Computed values

ScMn6AlGe5 (space group P-6m2) was studied in DFT-r2SCAN, where its largest atomic moment equals 2.46 μB, its magnetisation equals 0.82 T, its size of the spin polarisation at Fermi level equals 51 % and its lead of parallel spins over the best other order equals 6 meV per magnetic atom.
Ho3Fe2Ge4 (space group C2/m) was studied in DFT-r2SCAN (remark: 4f moments left out), where its largest atomic moment equals 2.40 μB, its magnetisation equals 0.00 T, its size of the spin polarisation at Fermi level equals 0.00 % and its lead of parallel spins over the best other order equals -76 meV per magnetic atom.
Within DFT-r2SCAN, tetragonal Mn₃Co₄Ge (space group I4/mmm, #139) is found to have a largest atomic moment of 3.09 μB, a magnetisation of 1.65 T, a size of the spin polarisation at Fermi level of 91 % and a lead of parallel spins over the best other order of 105 meV per magnetic atom.
cubic La₁₂Co₆Tl (space group Im3̄, #204) was studied in DFT-r2SCAN (remark: the magnetic order is undecided), where its largest atomic moment equals 0.97 μB, its magnetisation equals 0.01 T, its size of the spin polarisation at Fermi level equals 6 % and its lead of parallel spins over the best other order equals -16 meV per magnetic atom.
Within r²SCAN+U, monoclinic BaMn₂O₄ (space group P2₁/m, #11) is found to have a largest atomic moment of 3.34 μB, a magnetisation of 0.00 T and a lead of parallel spins over the best other order of -72 meV per magnetic atom.
Within DFT-r2SCAN, FeB-type LaSi (space group Pnma) is found to have a largest atomic moment of 0.08 μB, a magnetisation of 0.00 T, a size of the spin polarisation at Fermi level of 0.00 % and a lead of parallel spins over the best other order of -7 meV per magnetic atom.
Within DFT-r2SCAN, trigonal AlIr₂O₆ (space group P321, #150) (remark: the magnetic order is undecided) is found to have a largest atomic moment of 0.46 μB, a magnetisation of 0.00 T, a size of the spin polarisation at Fermi level of 0.00 % and a lead of parallel spins over the best other order of -3 meV per magnetic atom.
Within DFT-r2SCAN, CuNb2O6 (space group P42/mnm) is found to have a largest atomic moment of 0.70 μB, a magnetisation of 0.11 T and a lead of parallel spins over the best other order of 2 meV per magnetic atom.